DFT results

| Crystal | Space group | Functional | Result |
|---|---|---|---|
| VAlB | Cmcm, no. 63 | r2SCAN meta-GGA | interband contribution to ε2 at 3 eV 21; interband contribution to ε2 at 5 eV 12 |
| NaZnInF4 | P21/m, no. 11 | r2SCAN shifted to the HSE06 gap | index of refraction at 18° to the a-axis for a wavelength of 589 nm 1.71; RI at 589 nm (along b) 1.71; 589 nm refractive index for polarization 13° off the c-axis 1.76 |